DFT results

According to PET-OMat-S (machine-learned potential), rock-salt NbC (+0.75% isotropic strain within the (001) plane) has a lowest optical phonon at the zone centre (negative if imaginary) of 451.3 cm⁻¹.